First-principles data

(111)-oriented polar orthorhombic Hf₀.₅Zr₀.₅O₂ (space group Pca2_1) between short-circuited (0001)-oriented ruthenium electrodes, 6 cation planes thick, ordered alloy, hcp Ru strained to fit the film, abrupt single-domain model, polarization counted from cubic fluorite, with 1/2 O removed and 1/2 N added for each outermost cation at its top interface, polarized away from the top interface; PBEsol on r2SCAN+rVV10 geometries (remark: not checked against measurements; includes any change in the interface's reconstruction); energy change from the stoichiometric interface (relative to O2 and N2 at 0 K, uncorrected): 2.11 eV per O replaced